Calculated properties

r²SCAN-D4/SMD//B3LYP-D4 with no outer waters predicts that the aqueous conversion of [ReO3(H2PO4)(H2O)2] (distorted octahedral, singlet, ligand bound by 1 phosphoryl O, protonated at phosphoryl O ×2) to [ReO3(H3PO4)(OH)] (trigonal bipyramidal, singlet, ligand bound by 1 phosphoryl O, protonated at phosphoryl O ×3) (balanced by liquid water; ligand, in any protonation state: phosphate) (remark: not checked against measurements) has a ΔG⦵ at 25 °C of 0.2 kJ mol⁻¹.

ωB97M-V/SMD//B3LYP-D4 with no outer waters gives the aqueous conversion of [Pd(C3H3O4)(H2O)3]⁺ (square planar, singlet, ligand bound by 1 carboxyl O, protonated at carboxyl O) to [Pd(C3H3O4)(H2O)2]⁺ (square planar, singlet, ligand bound by 2 carboxyl O, protonated at carboxyl O) (balanced by liquid water; ligand, in any protonation state: malonate) (remark: not checked against measurements) a ΔG⦵ at 25 °C of 6.2 kJ mol⁻¹.

LC-ωPBE-D3(BJ)/SMD//B3LYP-D4 with no outer waters predicts that the aqueous conversion of [Co(CH2N5)(CH3N5)(OH)(H2O)3]⁺ (octahedral, singlet, ligand bound by 2 ring N, protonated at ring N) to [Co(CH2N5)2(H2O)4]⁺ (octahedral, quintet, ligand bound by 2 ring N) (balanced by liquid water; ligand, in any protonation state: 5-aminotetrazolate) (remark: not checked against measurements) has a ΔG⦵ at 25 °C of 14.5 kJ mol⁻¹.

ωB97M-V/SMD//B3LYP-D4 with no outer waters predicts that the aqueous conversion of [ZnBr2(H2O)2] (tetrahedral, singlet) to [ZnBr2(H2O)3] (trigonal bipyramidal, singlet) (balanced by liquid water) (remark: not checked against measurements) has a ΔG⦵ at 25 °C of 5.1 kJ mol⁻¹.

r²SCAN-D4/SMD//B3LYP-D4 with no outer waters gives the aqueous conversion of [ReO3(C2H4O2)(OH)] (distorted trigonal bipyramidal, singlet, ligand bound by 1 carboxyl O, protonated at carboxyl O) to [ReO3(C2H3O2)] (trigonal bipyramidal, singlet, ligand bound by 2 carboxyl O) (balanced by liquid water; ligand, in any protonation state: acetate) (remark: not checked against measurements) a ΔG⦵ at 25 °C of 11.3 kJ mol⁻¹.

ωB97M-V/SMD//B3LYP-D4 with no outer waters gives the aqueous conversion of [VO2(C2H4O2)2(H2O)2]⁺ (distorted octahedral, singlet, ligand bound by 2 carboxyl O, protonated at carboxyl O ×2) to [VO(C2H3O2)2(H2O)2]⁺ (pentagonal bipyramidal, singlet, ligand bound by 4 carboxyl O) (balanced by liquid water; ligand, in any protonation state: acetate) (remark: not checked against measurements) a ΔG⦵ at 25 °C of 3.8 kJ mol⁻¹.

ωB97M-V/SMD//B3LYP-D4 with no outer waters gives the aqueous conversion of [TiCl5(H2O)]²⁻ (octahedral, doublet) to [TiCl5]²⁻ (trigonal bipyramidal, doublet) (balanced by liquid water) (remark: not checked against measurements) a ΔG⦵ at 25 °C of 15.1 kJ mol⁻¹.

ωB97M-V/SMD//B3LYP-D4 with no outer waters gives the aqueous conversion of [TeO(C2H5NO2)(OH)2] (seesaw, singlet, ligand bound by 1 carboxyl O, protonated at amine N) to [TeO(C2H4NO2)(OH)] (seesaw, singlet, ligand bound by 1 amine N and 1 carboxyl O) (balanced by liquid water; ligand, in any protonation state: glycinate) (remark: not checked against measurements) a ΔG⦵ at 25 °C of 20.0 kJ mol⁻¹.

PBE0-D3(BJ)/SMD//B3LYP-D4 with no outer waters gives the aqueous conversion of [Fe(CH2N5)(OH)(H2O)4] (octahedral, quintet, ligand bound by 1 ring N) to [Fe(CH2N5)(OH)(H2O)3] (trigonal bipyramidal, quintet, ligand bound by 1 ring N) (balanced by liquid water; ligand, in any protonation state: 5-aminotetrazolate) (remark: not checked against measurements) a ΔG⦵ at 25 °C of -13.3 kJ mol⁻¹.

ωB97M-V/SMD//B3LYP-D4 with no outer waters gives the aqueous conversion of [Y(C6H4O7)(H2O)5]⁻ (dodecahedral, singlet, ligand bound by 1 alcohol O and 2 carboxyl O) to [Y(C6H5O7)(OH)(H2O)3]⁻ (capped trigonal prismatic, singlet, ligand bound by 1 alcohol OH and 2 carboxyl O, protonated at coordinated alcohol O) (balanced by liquid water; ligand, in any protonation state: citrate) (remark: not checked against measurements) a ΔG⦵ at 25 °C of -1.9 kJ mol⁻¹.

r²SCAN-D4/SMD//B3LYP-D4 with no outer waters gives the aqueous conversion of [Fe(C2H7NO)(OH)(H2O)2]⁺ (distorted trigonal bipyramidal, quintet, ligand bound by 1 alcohol OH and 1 amine N, protonated at coordinated alcohol O) to [Fe(C2H7NO)(OH)(H2O)4]⁺ (octahedral, quintet, ligand bound by 1 amine N, protonated at alcohol O) (balanced by liquid water; ligand, in any protonation state: ethanolamine) (remark: not checked against measurements) a ΔG⦵ at 25 °C of 1.3 kJ mol⁻¹.

r²SCAN-D4/SMD//B3LYP-D4 with no outer waters predicts that the aqueous conversion of [VO(NH3)(OH)(H2O)3]⁺ (distorted octahedral, doublet) to [VO(NH3)(OH)(H2O)2]⁺ (trigonal bipyramidal, doublet) (balanced by liquid water) (remark: not checked against measurements) has a ΔG⦵ at 25 °C of 2.1 kJ mol⁻¹.

ωB97M-V/SMD//B3LYP-D4 with no outer waters predicts that the aqueous conversion of [Y(H2PO4)2(H2O)6]⁺ (square antiprismatic, singlet, ligand bound by 2 phosphoryl O, protonated at phosphoryl O ×4) to [Y(H2PO4)2(H2O)5]⁺ (dodecahedral, singlet, ligand bound by 2 phosphoryl O and 1 phosphoryl OH, protonated at coordinated phosphoryl O and phosphoryl O ×3) (balanced by liquid water; ligand, in any protonation state: phosphate) (remark: not checked against measurements) has a ΔG⦵ at 25 °C of 14.1 kJ mol⁻¹.

PBE0-D3(BJ)/SMD//B3LYP-D4 with no outer waters predicts that the aqueous conversion of [Bi(H3SiO4)(OH)(H2O)5]⁺ (distorted pentagonal bipyramidal, singlet, ligand bound by 1 O, protonated at O ×3) to [Bi(H3SiO4)(OH)(H2O)4]⁺ (pentagonal pyramidal, singlet, ligand bound by 1 O, protonated at O ×3) (balanced by liquid water; ligand, in any protonation state: silicate) (remark: not checked against measurements) has a ΔG⦵ at 25 °C of -11.3 kJ mol⁻¹.

r²SCAN-D4/SMD//B3LYP-D4 with no outer waters gives the aqueous conversion of [Ga(C7H6N2)(OH)(H2O)4]²⁺ (octahedral, singlet, ligand bound by 1 ring N, protonated at ring N) to [Ga(C7H6N2)(OH)(H2O)3]²⁺ (trigonal bipyramidal, singlet, ligand bound by 1 ring N, protonated at ring N) (balanced by liquid water; ligand, in any protonation state: benzimidazole) (remark: not checked against measurements) a ΔG⦵ at 25 °C of 13.4 kJ mol⁻¹.

PBE0-D3(BJ)/SMD//B3LYP-D4 with no outer waters predicts that the aqueous conversion of [Zr(C2H4NO2)(OH)(H2O)4]²⁺ (pentagonal bipyramidal, singlet, ligand bound by 1 O on N and 1 carbonyl O, protonated at amide N) to [Zr(C2H4NO2)(OH)(H2O)5]²⁺ (dodecahedral, singlet, ligand bound by 1 O on N and 1 carbonyl O, protonated at amide N) (balanced by liquid water; ligand, in any protonation state: acetohydroxamate) (remark: not checked against measurements) has a ΔG⦵ at 25 °C of 25.9 kJ mol⁻¹.

LC-ωPBE-D3(BJ)/SMD//B3LYP-D4 with no outer waters predicts that the aqueous conversion of [Ba(HO2)(OH)(H2O)6] (distorted square antiprismatic, singlet, ligand bound by 1 OH, protonated at coordinated O) to [Ba(HO2)(OH)(H2O)4] (capped trigonal prismatic, singlet, ligand bound by 1 O and 1 OH, protonated at coordinated O) (balanced by liquid water; ligand, in any protonation state: peroxide) (remark: not checked against measurements) has a ΔG⦵ at 25 °C of -9.5 kJ mol⁻¹.

r²SCAN-D4/SMD//B3LYP-D4 with no outer waters predicts that the aqueous conversion of [Y(C2H3O2)(OH)(H2O)5]⁺ (distorted dodecahedral, singlet, ligand bound by 2 carboxyl O) to [Y(C2H3O2)(OH)(H2O)6]⁺ (square antiprismatic, singlet, ligand bound by 1 carboxyl O) (balanced by liquid water; ligand, in any protonation state: acetate) (remark: not checked against measurements) has a ΔG⦵ at 25 °C of 8.6 kJ mol⁻¹.

ωB97M-V/SMD//B3LYP-D4 with no outer waters predicts that the aqueous conversion of [Hf(C6H4O2)2(OH)(H2O)2]⁻ (pentagonal bipyramidal, singlet, ligand bound by 4 phenolic O) to [Hf(C6H4O2)(C6H5O2)(OH)2(H2O)]⁻ (octahedral, singlet, ligand bound by 3 phenolic O, protonated at phenolic O) (balanced by liquid water; ligand, in any protonation state: catecholate) (remark: not checked against measurements) has a ΔG⦵ at 25 °C of 11.2 kJ mol⁻¹.

PBE0-D3(BJ)/SMD//B3LYP-D4 with no outer waters gives the aqueous conversion of [TiO(C2H4O2)(OH)2]²⁻ (distorted square pyramidal, singlet, ligand bound by 2 alcohol O) to [TiO(C2H5O2)(OH)3]²⁻ (square pyramidal, singlet, ligand bound by 1 alcohol O, protonated at alcohol O) (balanced by liquid water; ligand, in any protonation state: ethylene glycol) (remark: not checked against measurements) a ΔG⦵ at 25 °C of 10.7 kJ mol⁻¹.

ωB97M-V/SMD//B3LYP-D4 with 12 explicit outer waters and a learned potential's vibrations gives the aqueous conversion of [Pb(C2H7NO)2(H2O)2]²⁺ (pentagonal pyramidal, singlet, ligand bound by 2 alcohol OH and 2 amine N, protonated at coordinated alcohol O ×2) to [Pb(C2H7NO)2]²⁺ (seesaw, singlet, ligand bound by 2 alcohol OH and 2 amine N, protonated at coordinated alcohol O ×2) (balanced by liquid water; ligand, in any protonation state: ethanolamine) (remark: not checked against measurements; unsure by about 10 kJ/mol) a ΔG⦵ at 25 °C of 19.0 kJ mol⁻¹.

LC-ωPBE-D3(BJ)/SMD//B3LYP-D4 with no outer waters gives the aqueous conversion of [Ce(C10H12N2O8)(H2O)2] (distorted dodecahedral, singlet, ligand bound by 2 amine N and 4 carboxyl O) to [Ce(C10H12N2O8)(H2O)] (pentagonal bipyramidal, singlet, ligand bound by 2 amine N and 4 carboxyl O) (balanced by liquid water; ligand, in any protonation state: ethylenediaminetetraacetate) (remark: not checked against measurements) a ΔG⦵ at 25 °C of 8.5 kJ mol⁻¹.

r²SCAN-D4/SMD//B3LYP-D4 with no outer waters gives the aqueous conversion of [Ba(C4H4O6)(H2O)6] (distorted tricapped trigonal prismatic, singlet, ligand bound by 2 alcohol OH and 1 carboxyl O, protonated at coordinated alcohol O ×2) to [Ba(C4H4O6)(H2O)5] (dodecahedral, singlet, ligand bound by 2 alcohol OH and 1 carboxyl O, protonated at coordinated alcohol O ×2) (balanced by liquid water; ligand, in any protonation state: L-tartrate) (remark: not checked against measurements) a ΔG⦵ at 25 °C of -0.4 kJ mol⁻¹.

r²SCAN-D4/SMD//B3LYP-D4 with no outer waters predicts that the aqueous conversion of [Hg(CH2N5)(OH)(H2O)] (T-shaped, singlet, ligand bound by 1 ring N) to [Hg(CH2N5)(OH)] (linear, singlet, ligand bound by 1 ring N) (balanced by liquid water; ligand, in any protonation state: 5-aminotetrazolate) (remark: not checked against measurements) has a ΔG⦵ at 25 °C of -2.6 kJ mol⁻¹.

ωB97M-V/SMD//B3LYP-D4 with no outer waters predicts that the aqueous conversion of [Cu(C4H2O4)(H2O)2]⁻ (T-shaped, singlet, ligand bound by 1 carboxyl O) to [Cu(C4H2O4)(H2O)]⁻ (T-shaped, singlet, ligand bound by 2 carboxyl O) (balanced by liquid water; ligand, in any protonation state: maleate) (remark: not checked against measurements) has a ΔG⦵ at 25 °C of -5.6 kJ mol⁻¹.

ωB97M-V/SMD//B3LYP-D4 with no outer waters predicts that the aqueous conversion of [Fe(C4H2O4)(H2O)4]⁺ (octahedral, sextet, ligand bound by 2 carboxyl O) to [Fe(C4H3O4)(OH)(H2O)4]⁺ (octahedral, sextet, ligand bound by 1 carboxyl O, protonated at carboxyl O) (balanced by liquid water; ligand, in any protonation state: maleate) (remark: not checked against measurements) has a ΔG⦵ at 25 °C of 3.8 kJ mol⁻¹.

ωB97M-V/SMD//B3LYP-D4 with no outer waters gives the aqueous conversion of [RuO(C3H2O4)(H2O)3] (octahedral, triplet, ligand bound by 2 carboxyl O) to [Ru(C3H2O4)(OH)2(H2O)2] (octahedral, singlet, ligand bound by 2 carboxyl O) (balanced by liquid water; ligand, in any protonation state: malonate) (remark: not checked against measurements) a ΔG⦵ at 25 °C of 23.0 kJ mol⁻¹.

LC-ωPBE-D3(BJ)/SMD//B3LYP-D4 with no outer waters predicts that the aqueous conversion of [TiCl3(OH)2(H2O)]²⁻ (distorted octahedral, doublet) to [TiCl3(OH)2]²⁻ (trigonal bipyramidal, doublet) (balanced by liquid water) (remark: not checked against measurements) has a ΔG⦵ at 25 °C of -14.7 kJ mol⁻¹.

LC-ωPBE-D3(BJ)/SMD//B3LYP-D4 with no outer waters predicts that the aqueous conversion of [Ba(C10H12N2O8)(H2O)2]²⁻ (roughly dodecahedral, singlet, ligand bound by 2 amine N and 4 carboxyl O) to [Ba(C10H12N2O8)]²⁻ (pentagonal pyramidal, singlet, ligand bound by 2 amine N and 4 carboxyl O) (balanced by liquid water; ligand, in any protonation state: ethylenediaminetetraacetate) (remark: not checked against measurements) has a ΔG⦵ at 25 °C of -2.0 kJ mol⁻¹.

PBE0-D3(BJ)/SMD//B3LYP-D4 with no outer waters gives the aqueous conversion of [Mn(C3H2O4)2(H2O)2]²⁻ (octahedral, sextet, ligand bound by 4 carboxyl O) to [Mn(C3H2O4)2(H2O)]²⁻ (trigonal bipyramidal, sextet, ligand bound by 4 carboxyl O) (balanced by liquid water; ligand, in any protonation state: malonate) (remark: not checked against measurements) a ΔG⦵ at 25 °C of -0.3 kJ mol⁻¹.

PBE0-D3(BJ)/SMD//B3LYP-D4 with no outer waters gives the aqueous conversion of [In(C4H4O6)(OH)(H2O)4] (octahedral, singlet, ligand bound by 1 carboxyl O, protonated at alcohol O ×2) to [In(C4H4O6)(OH)(H2O)2] (octahedral, singlet, ligand bound by 1 alcohol OH and 2 carboxyl O, protonated at alcohol O and coordinated alcohol O) (balanced by liquid water; ligand, in any protonation state: L-tartrate) (remark: not checked against measurements) a ΔG⦵ at 25 °C of -2.2 kJ mol⁻¹.

PBE0-D3(BJ)/SMD//B3LYP-D4 with no outer waters predicts that the aqueous conversion of [GeF(OH)(H2O)2] (seesaw, singlet) to [GeF(OH)(H2O)] (trigonal pyramidal, singlet) (balanced by liquid water) (remark: not checked against measurements) has a ΔG⦵ at 25 °C of -16.2 kJ mol⁻¹.